| Crystal | Symmetry | Case | Method | Remark | Vertical luminescence energy for conduction-band electron capture, initial defect charge -2 [eV] | Vertical optical transition energy for electron ionization at q = -3 [eV] | Vertical luminescence energy for valence-band hole capture, initial defect charge -3 [eV] | Vertical photoionization energy for hole emission from charge state -2 [eV] |
|---|---|---|---|---|---|---|---|---|
| theta-alumina | C2/m, monoclinic | vacant aluminum site, on the Al site with 4 O neighbours at a mean 1.77 Å, net spin 1 μB at charge -2 and 0 μB at charge -3 | HISS | an unsure charge correction; such values missed their lab check | 3.14 | 6.34 | 1.50 | 4.70 |